Calculated properties

Q: What does PBEsol give for RuCo2NiSi2 (P3m1)?
A: The shear modulus (Hill average) is 64.23 GPa, the Young's modulus (Hill average) is 177.5 GPa, the elastic constant C11 is 376.2 GPa, the elastic constant C12 is 246.1 GPa, the elastic constant C13 is 147.2 GPa and the elastic constant C33 is 424.3 GPa.

Q: What does SevenNet-l3i5 (machine-learned potential) give for Mo3Si4C7 (R3m, no. 160) (remark: without LO-TO splitting)?
A: The highest zone-center phonon is 894 cm-1.

Task: estimate the HSE06+D3(BJ) result for C10H24Cu2N4O8 (P-1, no. 2) (remark: not the ground state; doubtful).
Answer: hole mass (harmonic mean over directions) 2.761 m_e

Task: estimate the PET-MAD-S 1.6+D3(BJ) (machine-learned potential) result for InSH (Pm) (-1% uniaxial strain along [001]) (remark: doubtful).
Answer: energy relative to the unstrained cell 0.433 meV/atom and uniaxial stress, positive in tension -0.602 GPa

Task: estimate the HSE03 result for CoSi2 (C2/m).
Answer: density of states within about 0.2 eV of the Fermi level 0.303 states/eV per atom

Task: estimate the mBJ result for potassium peroxide (Cmce, no. 64) (+1.5% axial strain along [100] at fixed cross-section) (remark: doubtful).
Answer: hole mass (harmonic mean over directions) 7.888 m_e

Q: What does HSE06+D3 give for C8H6Te2 (P21/c) (at 0.5 GPa)?
A: The electron effective mass is 1.83 m_e.

Task: estimate the r2SCAN result for Al2Ga2NAs3 (P3m1, no. 156).
Answer: formation energy -0.46 eV/atom